DFT results

cesium telluride Cs$_{2}$Te (Fm$\bar{3}$m) | HSE06, on r2SCAN's cells | HSE06 gap's slope with pressure 163.8 meV per GPa
K2NaSe2Br (P63/mmc) | HSE06, on r2SCAN+rVV10's cells | HSE06 gap's slope with pressure 38.0 meV per GPa
cesium copper aluminum telluride Cs$_{4}$CuAlTe$_{4}$ (I222) | HSE06, on r2SCAN's cells | HSE06 gap's slope with pressure 217.1 meV per GPa
Cs$_{4}$K$_{2}$(O$_{2}$)$_{3}$ (Immm) | HSE06, on r2SCAN's cells | HSE06 gap's slope with pressure 111.3 meV per GPa